Simulation summary

monoclinic TaV$_{2}$S$_{3}$Se$_{3}$ in Cm | rev-vdW-DF2 | electronic density of states near the Fermi level (within about 0.2 eV): 0.566 states/eV per atom | spin polarisation in the vicinity of the Fermi level: -23.09 % | largest local spin magnetic moment μ$_{spin}$: 0.920 μB
tetragonal Nb$_{7}$Mn in I4/mmm | DFT (PBEsol) | electronic density of states near the Fermi level (within about 0.2 eV): 1.039 states/eV per atom
BiGaWO6 in P312 | DFT (PBEsol) (remark: without LO-TO splitting) | top zone-centre optical mode: 777 cm^-1
orthorhombic Mg$_{14}$Si$_{5}$O$_{24}$ in Pbam, (001) in-plane biaxial strain of +2%, no out-of-plane cell relaxation | DFT (r2SCAN) | calculated band-gap energy: 5.39 eV